At the HSE06 hybrid DFT level, copper replacing silicon in 3C-silicon carbide [No. 216] (3C polytype, charge 0, spin 3/2, about Td symmetry, nucleus: Si with 4 C at 1.86 to 1.89 Å, 3.09 Å from the atom with the most spin, mean of 12 alike) (remark: the isotropic part lacks core polarization) shows an isotropic ²⁹Si hyperfine coupling a of 4.72 MHz and an axial ²⁹Si hyperfine coupling b (A∥ = a + 2b) of -0.46 MHz.